Simulation summary

At the PET-OMat-S (machine-learned potential) level, BaMgCu (P4/nmm) shows a bulk modulus B of 20 GPa.

At the PBEsol level, RbNaPb2As2 (P3m1) shows a heat of formation of -0.27 eV/atom.

According to PBEsol, the YMoN₃ (100) surface (Ama2) (11.2 Å film) has an EA of 3.16 eV.

According to PBEsol, the SrCl₄ (100) surface (P-1) (10.2 Å film) has a specific surface energy of 0.15 J m⁻².

According to PBEsol+DMFT, Fe₉Se₈ (Fm-3m) has a largest screened d-shell local moment in the paramagnetic phase of 1.800 Bohr magnetons, an instantaneous d-shell moment (maximum over sites) of 2.353 Bohr magnetons and a m*/m_band of 4.519.

At the r2SCAN level, TiPtGa (P6₃/mmc) shows a volume of 15.2 Å^3/atom.

At the HSE06 level, Au_Ru in marcasite-type RuN₂ (1 in 8) shows a DOS near E_F (about ±0.4 eV) of 0.144 states/eV per atom.

At the r2SCAN level, Ac2Cu2O5 (C2/m) shows a heat of formation of -2.33 eV/atom.

At the vdW-DF-cx level, the MoRuAl₄ (010) surface (Cmmm) (16.9 Å film) shows a workfunction of 3.66 eV.

At the optB86b-vdW level, Hf₄AgPd₃Cu₄ (I4mm) (remark: doubtful: it includes the strain energy of another functional's geometry) shows an energy relative to the composition-weighted average of HfPdCu and HfAgCu in their P4/mmm forms of -14.19 meV per atom.

According to TASK, SrPdSn3 (I4mm) has a DOS near E_F (about ±0.4 eV) of 0.280 states/eV per atom.

At the HSE06 level, the RuNi₂Cu₂ (10-11) surface (R-3m) (8.8 Å film) shows a DOS near E_F (about ±0.2 eV) of 0.552 states/eV per atom.